Relaxed structures from a DFT study of Sn on Ga's site next to a vacancy of Ga in GaN (P63mc)

They can include metastable forms, forms that only their symmetry keeps from distorting, and reference structures, such as a clean host or a free molecule. Many lattices were held, and may come from another functional. Learned potentials proposed many of the starting structures, and made any amorphous part.

A supercell with the defect (76 Ga, 78 N and 1 Sn atoms, charge +1, net moment 1 μB), relaxed in HSE06:
155
Lattice="11.1438 -2.7574 5.1846 -1.592 -8.2721 10.3692 6.3679 -5.5148 -10.3692" pbc="T T T"
N 7.959 -6.436 -8.423
Ga 6.372 -7.353 -7.779
N 6.373 -7.354 -5.825
N 12.743 -7.354 -5.836
N 9.55 -7.347 -5.836
N 4.791 -4.608 -5.826
Ga 6.37 -9.185 -5.184
Ga 9.558 -9.179 -5.184
Ga 4.782 -6.444 -5.184
Ga 7.961 -6.434 -5.19
Ga 11.147 -6.433 -5.236
N 11.143 -6.684 -3.313
N 6.366 -9.195 -3.232
N 9.543 -9.199 -3.23
N 12.741 -9.199 -3.229
N 15.923 -9.197 -3.232
N 4.772 -6.436 -3.232
N 7.949 -6.44 -3.233
N 3.181 -3.676 -3.227
N 6.355 -3.678 -3.23
Ga 4.774 -10.107 -2.591
Ga 7.954 -10.113 -2.587
Ga 11.142 -10.107 -2.591
Ga 14.332 -10.114 -2.592
Ga 6.355 -7.36 -2.59
Ga 9.502 -7.37 -2.563
Ga 12.78 -7.372 -2.563
Ga 15.939 -7.369 -2.595
Ga 4.769 -4.603 -2.586
Ga 7.919 -4.629 -2.561
N 6.368 -12.867 -0.627
N 4.778 -10.113 -0.641
N 7.955 -10.119 -0.637
N 11.143 -10.11 -0.638
N 14.327 -10.104 -0.639
N 3.183 -7.354 -0.64
N 6.36 -7.357 -0.638
N 9.526 -7.373 -0.631
N 12.739 -7.351 -0.628
N 11.038 -4.655 -0.648
N 4.766 -4.599 -0.637
N 7.927 -4.607 -0.63
N 3.188 -1.839 -0.627
Ga 7.961 -11.951 0.005
Ga 4.774 -11.948 0.001
Ga 11.144 -11.947 0
Ga 14.321 -11.938 0
Ga 3.192 -9.19 -0.012
Ga 6.367 -9.193 -0.002
Ga 9.546 -9.204 0.002
Ga 12.733 -9.195 0.003
Ga 14.35 -6.483 0.016
Ga 4.773 -6.436 0.002
Ga 7.946 -6.441 0.014
Ga 11.113 -6.447 -0.018
Ga 3.181 -3.68 0.003
Ga 6.351 -3.677 0.006
Ga 9.523 -3.696 -0.016
Ga 1.588 -0.923 -0.004
N 3.213 -9.188 1.946
N 1.61 -6.413 1.945
N 9.555 -14.702 1.958
N 4.779 -11.948 1.953
N 7.963 -11.949 1.959
N 11.147 -11.947 1.957
N 14.329 -11.948 1.952
N 6.375 -9.188 1.95
N 9.553 -9.192 1.952
N 12.738 -9.19 1.954
N 4.777 -6.432 1.956
N 7.956 -6.434 1.961
N 11.14 -6.445 1.955
N 3.189 -3.672 1.953
N 6.362 -3.677 1.955
N 9.54 -3.674 1.956
Ga 6.369 -12.874 2.581
Ga 9.557 -12.865 2.58
Ga 12.742 -12.87 2.583
Ga 4.801 -10.114 2.592
Ga 7.964 -10.105 2.582
Ga 11.145 -10.104 2.583
Ga 14.326 -10.111 2.591
Ga 6.367 -7.352 2.595
Ga 9.548 -7.355 2.592
Ga 12.727 -7.353 2.593
Ga 3.191 -7.349 2.589
Ga 1.6 -4.575 2.591
Ga 4.776 -4.594 2.595
Ga 7.953 -4.595 2.595
Ga 11.11 -4.614 2.602
Ga 3.183 -1.836 2.581
Ga 6.373 -1.841 2.582
N 14.332 -15.627 4.546
N 6.37 -12.873 4.533
N 12.744 -12.873 4.538
N 1.669 -10.156 4.523
N 4.796 -10.116 4.547
N 7.966 -10.104 4.533
N 11.145 -10.101 4.539
N 3.183 -7.355 4.546
N 6.367 -7.352 4.548
N 9.549 -7.349 4.546
N 12.734 -7.349 4.545
N 1.598 -4.58 4.544
N 4.775 -4.592 4.549
N 7.958 -4.594 4.548
N 11.14 -4.598 4.548
N 9.559 -12.863 4.559
Ga 7.961 -11.947 5.134
Ga 11.153 -11.944 5.135
Ga 12.74 -14.714 5.17
Ga 4.786 -11.955 5.186
Ga 3.234 -9.184 5.195
Ga 6.382 -9.188 5.186
Ga 9.55 -9.184 5.17
Ga 12.741 -9.184 5.172
Ga 1.623 -6.398 5.194
Ga 4.782 -6.428 5.186
Ga 7.958 -6.43 5.182
Ga 11.142 -6.435 5.183
Ga 6.369 -3.675 5.184
Ga 9.55 -3.679 5.184
N 12.749 -14.723 7.13
N 7.74 -11.823 7.057
N 11.373 -11.818 7.073
N 3.186 -9.191 7.141
N 6.363 -9.179 7.142
N 9.544 -9.174 7.13
N 1.591 -6.438 7.139
N 4.77 -6.43 7.138
N 7.955 -6.431 7.136
N 11.145 -6.433 7.138
Ga 12.813 -12.915 7.758
Ga 1.616 -10.122 7.804
Ga 4.782 -10.113 7.782
Ga 7.965 -10.061 7.807
Ga 11.142 -10.023 7.757
Ga 3.186 -7.351 7.783
Ga 0 -7.329 7.803
Ga 6.362 -7.34 7.779
Ga 9.548 -7.33 7.774
N 4.775 -10.111 9.733
N 7.961 -10.107 9.741
N 11.143 -10.022 9.707
N 3.184 -7.353 9.734
N 6.367 -7.351 9.732
N 9.548 -7.334 9.727
Sn 11.089 -11.982 10.309
Ga 3.187 -9.189 10.374
Ga 6.361 -9.188 10.371
Ga 9.52 -9.148 10.385
N 6.37 -9.191 12.32
N 9.552 -9.192 12.327
N 11.149 -11.947 12.383
Ga 7.956 -10.116 12.962
